First-principles data

## Si0.5Ge0.5(100)-(2×1), with one H on each dimer atom, etch step Cl2(g) → Cl (on a further Si) + Cl (on a further Si), with the surface's Ge-Si and Ge-Si parted (the first reaction of Cl2 near the Ge-Ge back bond of (*Ge)2(*SiH)GeH), 1.22 nm² cell
r²SCAN+rVV10 results
remark: not checked against measurements; one random arrangement of the alloy; the path was followed in a higher electronic state
reaction energy (from the separated reactants to the product): -1.36 eV

## reaction MoH(EtCp)* → Mo(EtCp)* + H* on Mo(110)
RPBE//rev-vdW-DF2 results
remark: this method puts whole depositions too far uphill
reaction energy (each species adsorbed separately): 0.07 eV

## elementary step CH3C* + * → CH3* + C* on Ru(10-15)
rev-vdW-DF2 results
remark: not checked against measurements
reaction energy (each species adsorbed separately): -0.09 eV

## amorphous SiO2 with 4.1 OH per nm², reaction [CH3O3S]* + Hf(NMe2)4 → NMe2* + [CH3O3S]Hf(NMe2)3 (Hf(NMe2)4 = tetrakis(dimethylamido)hafnium) at a full inhibitor layer of methanesulfonic acid (bound by MeSO3H + OH* → CH3SO3* + H2O; 3.4 per nm²), less one molecule per cell,, 1.45 nm² cell
ωB97M-V//r²SCAN+rVV10 results
remark: not checked against measurements; one patch of a glass that a learned potential made; the slab has a lower form
reaction energy (from the separated reactants to the adsorbed products): -1.55 eV

## bare (110) face of tungsten, reaction C6H9* + H2 → hexyne + H* at a full inhibitor layer of 3-hexyne (bound by hexyne → C6H9* + ½ H2; 3.4 per nm²), slab cell with a surface area of 1.48 nm²
rev-vdW-DF2//r²SCAN+rVV10 results
remark: r2SCAN+rVV10 missed its lab check on layers' densities and losses
reaction energy (from the separated reactants to the adsorbed products): -1.12 eV
reaction energy (from the separated reactants to the separated products): 2.62 eV
desorption energy of the gaseous product: 3.74 eV

## fluorinated monoclinic HfO2(001), with 7.6 bridging F per nm², etch step HCl(g) → Cl (on 1 Hf) + H (on 1 O) (HCl splitting its H-Cl bond, starting over Hf and O), 1.06 nm² cell
r²SCAN+rVV10 results
remark: not checked against measurements; the surface is metastable, as it has a lower form
reaction energy (from the separated reactants to the product): -1.43 eV

## the reaction IrCp(CO)2* → Ir(CO)2* + (Cp)* on Ir(211)
rev-vdW-DF2 results
remark: this method puts whole depositions too far uphill; a pose with a barely broken bond is lower
reaction energy (each species adsorbed separately): -0.81 eV

## the reaction Rh(CH2CHCH2)3* + H* → Rh(CH2CHCH2)2* + CH3CHCH2* on Rh(211)
optB88-vdW//rev-vdW-DF2 results
remark: this method puts whole depositions too far uphill
reaction energy (each species adsorbed separately): -0.91 eV

## the reaction SiClCH3* → SiCH3* + Cl* on Si-terminated C49-TiSi2(021) (axes a < c < b)
rev-vdW-DF2 results
remark: not checked against measurements
reaction energy (each species adsorbed separately): -0.65 eV